First-principles data

tetragonal (P42/nmc) HfO2 with Si on 6.25% of the cation sites and Ti on 6.25% of the cation sites, stress-free, one quasi-random Hf28Si2Ti2O64 cell by r2SCAN+rVV10 (remark: the tetragonal cell is distorted, and is tetragonal only on average) => effective coordination number of Si 4.0, mean bond length at Si sites 1.659 angstrom, effective coordination number of Hf 6.3, mean bond length at Hf sites 2.115 angstrom, effective coordination number of Ti 5.8, mean bond length at Ti sites 1.991 angstrom